DFT results

With rev-vdW-DF2, we obtain for the reaction Ir(CH$_{2}$CHCH$_{2}$)* + H* → Ir* + CH$_{3}$CHCH$_{2}$* on Ir(100) (remark: this method puts whole depositions too far uphill) a ΔE$_{rxn}$ (species adsorbed separately) of 0.54 eV.

Calculations on the etch step (*N)2(*NH)Si(OH) + HF(g) + NH3(g) → (*N)2SiF(OH)···*NH2 + NH3(g) (HF adding across the Si-N back bond (to *NH), with NH3 as the proton's relay) on β-Si3N4(0001) with 6.0 OH and 6.0 NH per nm² (1.50 nm² cell) with HSE06-D3(BJ)//r2SCAN+rVV10 with a ωB97M-V cluster correction (remark: not checked against measurements; the surface is metastable, as it has a lower form) yield an energy of reaction for infinitely separated reactants and products of 0.47 eV, an energy of reaction from infinitely separated reactants to surface-bound products prior to desorption of -0.22 eV and a desorption energy E$_{des}$ of the volatile product of 0.69 eV.

With RPBE//rev-vdW-DF2, we obtain for Si$_{3}$H$_{8}$* dissociation to SiH$_{3}$SiHSiH$_{3}$* + H* over Si-terminated TiSi(210) (lattice constants b < c < a) (remark: not checked against measurements; an adsorbate has partly split) a ΔE$_{rxn}$ (species adsorbed separately) of -0.31 eV.

With HSE06-D3(BJ)//r2SCAN+rVV10, we obtain for the etch step (*Br)(*O)(*OH)2AlBr2 → the surface without it + AlBr3(g) (AlBr3 leaving; once the site has reacted with 3 HBr) on amorphous Al$_{2}$O$_{3}$ with no adsorbates or capping groups (at the Al that starts bonded to O at 1.86, O at 1.92, O at 1.96, Br at 2.42, Br at 2.60 and Br at 2.65 Å, whose 1.92 Å bond breaks, whose 1.86 Å bond breaks, whose 1.96 Å bond breaks, 1.11 nm² cell) (remark: not checked against measurements; one patch of a glass that a learned potential made) an energy change on reaction to the separated products of 2.94 eV.

With rev-vdW-DF2, we obtain for the reaction HfCp2N* + H* → HfCpN* + CpH* on Hf/N-terminated HfN(100) (remark: this method puts whole depositions too far uphill; an adsorbate's ring lies on the surface, and has nearly left its metal) a ΔE$_{rxn}$ (species adsorbed separately) of 0.69 eV.

With r2SCAN on r2SCAN+rVV10 geometries, we obtain for the reaction P-O + HBr → P-Br + H-O of one molecule with one P-O bond in Si$_{28}$B$_{6}$P$_{4}$O$_{75}$ glass (a borophosphosilicate with Si, B and P in the atomic proportions 14:3:2) (mean over 3 typical bonds) (remark: the same calculation in r2SCAN+rVV10 missed its lab check on reaction energies; the glass is a bond-switching model; at some sites it includes a lasting rearrangement of the glass) an E(product) − E(empty glass) − E(free molecule) of 1.11 eV.

With RPBE//rev-vdW-DF2, we obtain for the cleavage of adsorbed Si$_{2}$H$_{6}$ to adsorbed SiH$_{3}$SiH$_{2}$ plus adsorbed H on Ru/Si-terminated CsCl-type RuSi(110) precovered to 3.1 PF$_{3}$ per nm² (0.97 nm² cell) (remark: not checked against measurements; an adsorbate has partly split; it may split as it lands) a ΔE$_{rxn}$ (species adsorbed separately) of -0.21 eV.

With r2SCAN+rVV10//rev-vdW-DF2, we obtain for the reaction Al(C2H5)2Cl* → Al(C2H5)2* + Cl* on Al/Ru-terminated RuAl(110) (remark: this method puts whole depositions too far uphill; the slab's lower magnetic state isn't used) a ΔE$_{rxn}$ (species adsorbed separately) of 0.16 eV.

Calculations on the etch step *LaF + HF(g) → *LaF-F + H (on 1 O) (HF splitting its H-F bond; once the site has reacted with 1 HF) on adsorbate-free hexagonal La$_{2}$O$_{3}$(0001) (1.20 nm² cell) with RPBE//r2SCAN+rVV10 (remark: not checked against measurements) yield an E(product) − E(separated reactants) of -1.12 eV and a ΔE of the same dissociation, separated reactants to lowest-energy product found, bonding not necessarily as in the equation of -1.60 eV.

Calculations on the reaction Ni(CH3CH(CH2)CH3)(tmeda)Cl* + H* → Ni(tmeda)Cl* + CH3CH(CH3)CH3* on Al-terminated NiAl(100) (tmeda: tetramethylethylenediamine) with RPBE//rev-vdW-DF2 (remark: this method puts whole depositions too far uphill) yield a ΔE$_{rxn}$ (species adsorbed separately) of -2.92 eV.

Calculations on the reaction NiCpN* → NiN* + (Cp)* on Al-terminated Ni2Al3(10-11) with r2SCAN+rVV10//rev-vdW-DF2 (remark: this method puts whole depositions too far uphill) yield a ΔE$_{rxn}$ (species adsorbed separately) of 0.88 eV.

With r2SCAN+rVV10//rev-vdW-DF2, we obtain for the elementary step SiH$_{3}$CH$_{3}$* → SiH$_{2}$CH$_{3}$* + H* on the F-precovered (5.1 per nm²) Si-terminated PtSi(011) surface, axes b < a < c (1.58 nm² cell) (remark: not checked against measurements; it may split as it lands) a ΔE$_{rxn}$ (species adsorbed separately) of -0.04 eV.

With r2SCAN+rVV10//rev-vdW-DF2, we obtain for the reaction O2* → 2 O* on Si-terminated HfSi(210) (axes b < c < a) (remark: not checked against measurements) a ΔE$_{rxn}$ (species adsorbed separately) of -5.85 eV.

With RPBE//rev-vdW-DF2, we obtain for the elementary step Si$_{3}$H$_{8}$* → SiH$_{3}$SiH$_{2}$SiH$_{2}$* + H* on the Si-precovered (7.6 per nm²) Si-terminated IrSi(011) surface, axes b < a < c (1.57 nm² cell) (remark: not checked against measurements) a ΔE$_{rxn}$ (species adsorbed separately) of -0.91 eV.

Calculations on the reaction Cu(cyclo[CCHCHCHCH])(P(CH3)3)* → Cu(P(CH3)3)* + cyclo[CCHCHCHCH]* on Al/Cu-terminated η2-CuAl(001) (axes b < c < a) with rev-vdW-DF2 (remark: this method puts whole depositions too far uphill) yield a ΔE$_{rxn}$ (species adsorbed separately) of -0.25 eV.

With r2SCAN+rVV10, we obtain for the etch step (*Si)2(*SiCl)SiCl + Br(g) → Si-Br-Si, with the radical bridging the two atoms whose bond has parted (Br• breaking the Si-Si dimer bond) on Si(100)-(2×1):Cl with one Cl on each dimer atom (1.18 nm² cell) (remark: not checked against measurements; its electronic state is in doubt; other bonds change too; without the halogen atom's spin-orbit coupling) an E(product) − E(separated reactants) of -0.98 eV.

With r2SCAN+rVV10//rev-vdW-DF2, we obtain for SiH$_{2}$I* dissociation to SiHI* + H* on the CoSi$_{2}$(110) surface exposing both Co and Si (remark: not checked against measurements) a ΔE$_{rxn}$ (species adsorbed separately) of -0.13 eV.

Calculations on the reaction CHCHCHC* + O* → CCHCHC* + OH* on Pt(111) with optB88-vdW//rev-vdW-DF2 (remark: not checked against measurements) yield a ΔE$_{rxn}$ (species adsorbed separately) of 0.02 eV.

Calculations on the reaction CCN* → CN* + C* on Al/Co-terminated CoAl(110) with optB88-vdW//rev-vdW-DF2 (remark: not checked against measurements) yield a ΔE$_{rxn}$ (species adsorbed separately) of -0.67 eV.

With rev-vdW-DF2//r2SCAN+rVV10, we obtain for the etch step (*F)(*SbH)GaF2 → the surface without it + GaF3(g) (GaF3 leaving; once the site has reacted with 3 HF) on clean (110) surface of GaSb (1.58 nm² cell) (remark: not checked against measurements) a ΔE to the separated products of 1.45 eV.

With rev-vdW-DF2, we obtain for cyclo[C(CH$_{3}$)N(CH$_{3}$)SiHN(CH$_{3}$)]* + * → cyclo[C(CH$_{3}$)N(CH$_{3}$)SiN(CH$_{3}$)]* + H* on Ni/Si-terminated NiSi(010), Miller indices referred to axes with b < a < c (remark: not checked against measurements) a ΔE$_{rxn}$ (species adsorbed separately) of 0.14 eV.

With rev-vdW-DF2, we obtain for the reaction H2* → 2 H* on Al-terminated D023-ZrAl3(110) (remark: not checked against measurements) a ΔE$_{rxn}$ (species adsorbed separately) of -0.50 eV.

Calculations on the reaction Si2H6(g) → SiH3* + SiH3* (dissociative adsorption; SiH3 goes to the Al adatom and SiH3 to the Al rest atom) at an adatom and the nearest rest atom (bare Al and bare Al) on clean AlN(0001)-2×2 with Al adatoms (1.00 nm² cell) with RPBE//r2SCAN+rVV10 (remark: not checked against measurements; one fragment hasn't reached its own site; other bonds change too; the product isn't quite the equation's) yield an energy of reaction from isolated reactants to product of -1.13 eV.

With r2SCAN on r2SCAN+rVV10 geometries, we obtain for the reaction Zn-O + NH3 → Zn-NH2 + H-O of one molecule with one Zn-O bond in amorphous ZnSnO3 (at one 1.91 Å bond picked as typical, with the attacked Zn bonded to 4 O, and the leaving O to 2 Zn and 1 Sn at angles of 103° and 117° to the bond) (remark: the same calculation in r2SCAN+rVV10 missed its lab check on reaction energies; a learned potential made the glass; other bonds change too; the search is unsure in glasses with a metal; includes a lasting rearrangement of the glass) an E(product) − E(empty glass) − E(free molecule) of 1.34 eV.

Calculations on AlH(CH$_{3}$)$_{2}$* + Ti(CH$_{3}$)Cl$_{3}$* → AlH(CH$_{3}$)$_{2}$Cl* + Ti(CH$_{3}$)Cl$_{2}$* on Al$_{3}$Ti(110) (Al termination) with RPBE//rev-vdW-DF2 (remark: this method puts whole depositions too far uphill) yield a ΔE$_{rxn}$ (species adsorbed separately) of 0.29 eV.

With rev-vdW-DF2, we obtain for the elementary step SiH$_{4}$* + F* → SiH$_{3}$* + HF* on Si/Ti-terminated Ti$_{5}$Si$_{3}$(0001) (remark: not checked against measurements; the program warned about an electronic state) a ΔE$_{rxn}$ (species adsorbed separately) of 2.36 eV.

With optB88-vdW//rev-vdW-DF2, we obtain for the reaction Ta(N(CH3)2)5(NH2)* + H* → Ta(N(CH3)2)4(NH2)* + HN(CH3)2* on N-terminated ε-TaN(10-11) (remark: this method puts whole depositions too far uphill) a ΔE$_{rxn}$ (species adsorbed separately) of -1.62 eV.

With r2SCAN+rVV10//rev-vdW-DF2, we obtain for the reaction Cu(hfac)(vtms)* → Cu(CF3C(O)CC(CF3)O)(vtms)* + H* on Cu(111) (hfac: hexafluoroacetylacetonate, vtms: vinyltrimethylsilane, SiC5H12) (remark: this method puts whole depositions too far uphill) a ΔE$_{rxn}$ (species adsorbed separately) of 0.16 eV.

With r2SCAN+rVV10//rev-vdW-DF2, we obtain for the reaction EtCpH* → (EtCp)* + H* on Si-terminated NiSi2(111) precovered with 13.0 Si per nm² (1.15 nm² cell, EtCpH: 1-ethylcyclopentadiene) (remark: not checked against measurements; the surface itself rearranges; the layer rearranges into a higher form than its reference, and a lower one may exist) a ΔE$_{rxn}$ (species adsorbed separately) of 0.14 eV.

Calculations on the etch step (*Ge)3GeF + Cl2(g) → (*Ge)2GeClF + *GeCl (Cl2 breaking the Ge-Ge back bond) on Ge(111), with one F on each top Ge atom (1.25 nm² cell) with ωB97M-V//r2SCAN+rVV10 (remark: not checked against measurements) yield a reaction energy from the separated reactants to the product, at the best site found of -0.43 eV.

Calculations on the reaction O-V(NMe2)3* → O-V(NMe2)(NMeCH2)* + HNMe2 (hydrogen transfer between ligands; following O-H* + V(NMe2)4 → O-V(NMe2)3* + HNMe2; the grafted V is bonded to one O of the surface) on low-cristobalite SiO$_{2}$(101) with 4.9 single silanol groups per square nanometre (1.63 nm² cell) with rev-vdW-DF2//r2SCAN+rVV10 (remark: not checked against measurements; the initial surface has a lower form; the reference surface isn't in its lowest form) yield an E$_{rxn}$ to fully separated products of 1.45 eV and a reaction energy to the adsorbed products, before desorption of 0.53 eV.

With RPBE//r2SCAN+rVV10, we obtain for the reaction H* + H* → H2(g) (recombinative desorption) at two top atoms that face each other across a trough (In-H and Sb-H) on otherwise clean (110)-oriented InSb surface (1.80 nm² cell) (remark: not checked against measurements) an E$_{rxn}$ to fully separated products of -0.85 eV, a reaction energy to the adsorbed products, before desorption of -0.82 eV and a desorption energy E$_{des}$ (gaseous product) of -0.03 eV.